Calculated properties

DFT-r2SCAN gives Sr2MnMoN4 (space group Pmmn) (remark: elastically unstable) an elastic constant C11 of 180 GPa, an elastic constant C12 of 48.1 GPa, an elastic constant C13 of 45.1 GPa, an elastic constant C22 of 178 GPa, an elastic constant C23 of 81.8 GPa and an elastic constant C33 of 177 GPa.
DFT-r2SCAN gives Tl2Zr3OF12 (space group R-3m) an elastic constant C11 of 166 GPa, an elastic constant C12 of 64.6 GPa, an elastic constant C13 of 30.8 GPa, an elastic constant C33 of 79.3 GPa, an elastic constant C44 of 20.0 GPa and an elastic constant C14 of -0.1 GPa.
DFT-r2SCAN gives CuAu2F12 (space group C2/c) an elastic constant C11 of 81.4 GPa, an elastic constant C12 of 30.3 GPa, an elastic constant C13 of 22.3 GPa, an elastic constant C22 of 56.0 GPa, an elastic constant C23 of 17.5 GPa and an elastic constant C33 of 47.9 GPa.
DFT-r2SCAN gives Y4N2Te2S (space group C2/m) an elastic constant C11 of 120 GPa, an elastic constant C12 of 54.2 GPa, an elastic constant C13 of 35.9 GPa, an elastic constant C22 of 142 GPa, an elastic constant C23 of 35.9 GPa and an elastic constant C33 of 119 GPa.
DFT-r2SCAN predicts that PtIn (space group C2/m) has an elastic constant C46 of 3.1 GPa.
r2SCAN+rVV10 gives Na3ErCl6 (space group P21/c) an elastic constant C46 of -0.2 GPa.
DFT-r2SCAN predicts that Zr3Ni2RhGa3 (space group P-62m) has an elastic constant C11 of 255 GPa, an elastic constant C12 of 99.5 GPa, an elastic constant C13 of 131 GPa, an elastic constant C33 of 184 GPa and an elastic constant C44 of 87.8 GPa.
r2SCAN+rVV10 gives MgInBi (space group Pnma) an elastic constant C44 of 12.4 GPa, an elastic constant C55 of 18.4 GPa and an elastic constant C66 of 18.0 GPa.
DFT-r2SCAN predicts that alpha-manganese selenide (space group Fm-3m) has an elastic constant C11 of 132 GPa, an elastic constant C12 of 42.6 GPa and an elastic constant C44 of 38.6 GPa.
DFT-r2SCAN gives Bi2CuVO7 (space group P-1) an elastic constant C24 of 19.6 GPa, an elastic constant C25 of 20.8 GPa, an elastic constant C26 of 6.2 GPa, an elastic constant C34 of 5.7 GPa, an elastic constant C35 of 12.6 GPa and an elastic constant C36 of 0.6 GPa.
DFT-r2SCAN predicts that Fe5Co4Ge (space group C2/m) has an elastic constant C46 of -23.0 GPa.
DFT-r2SCAN predicts that Ba5Ca (space group C2/m) has an elastic constant C46 of -0.1 GPa.